First-principles data

PET-OMat-S (machine-learned potential) run on InGa₃P₄ (space group R3m, #160), uniaxial [11̄00] strain of -2.4% finished: energy relative to the unstrained cell = 4.363 meV/atom, uniaxial stress, positive in tension = -2.619 GPa
SevenNet-0+D3(BJ) (machine-learned potential) run on CsKCl2 (space group R-3m), +0.5% biaxial strain in the (0001) plane finished: energy relative to the unstrained cell = 0.125 meV/atom, mean in-plane stress, positive in tension = 0.109 GPa
PET-OMat-S+D3(BJ) (machine-learned potential) run on LiOH (space group P4/nmm, #129), +2% (001) biaxial strain, out-of-plane dimension fixed finished: energy relative to the unstrained cell = 2.076 meV/atom, mean in-plane stress, positive in tension = 1.811 GPa
GGA-PBE run on WMoO6 (space group Pmm2), +1% biaxial strain in the (010) plane finished: energy relative to the unstrained cell = 2.369 meV/atom, mean in-plane stress, positive in tension = 2.895 GPa
PET-MAD-S 1.6+D3(BJ) (machine-learned potential) run on K₂TaNbO₆ (space group P4mm, #99), (001)-plane biaxial strain: -0.8% finished: energy relative to the unstrained cell = 1.806 meV/atom, mean in-plane stress, positive in tension = -2.840 GPa
MACE-MPA-0 (machine-learned potential) run on CoTiO₃ (space group R3̄, #148), (101̄0)-plane biaxial strain: -1.5% finished: energy relative to the unstrained cell = 3.913 meV/atom, mean in-plane stress, positive in tension = -3.941 GPa
EAM (force field) run on Co₅Pd (space group R32, #155), uniaxial [11̄00] strain of -3% finished: energy relative to the unstrained cell = 5.665 meV/atom, uniaxial stress, positive in tension = -5.500 GPa
PET-OMAD-S (machine-learned potential) run on CaCu₂O₂ (space group I4₁/amd, #141), +0.75% [110]/[001] shear strain finished: energy relative to the unstrained cell = 0.041 meV/atom, shear stress = 0.152 GPa